First-principles data

V_O near the SiO2/4H-SiC interface, polar (0001) and (000-1) faces (1.2 Å into the amorphous SiO2 from interface 2, the C face, (000-1), of 4H-SiC against SiO2, total charge 0, reaction: Si-Si + H2O → Si-OH + H-Si) was studied in r2SCAN+rVV10 (remark: one path at one site in one model; the top is that of the reactants' approach, before the bond breaks; the bond breaks after this top; not checked against measurements), where its ETS relative to neutral site + H2O(g) equals -0.65 eV.

Within HSE06, an O vacancy near the interface of SiO2 on Ge(001) (0.5 Å into the amorphous SiO2 from interface 1, total charge 0, reaction: Si-Ge + H2O → Si-OH + H-Ge) (remark: one path at one site in one model; may include a change elsewhere in the stack; more than one step, with one saddle converged; not checked against measurements) is found to have an ETS relative to neutral site + H2O(g) of 0.91 eV.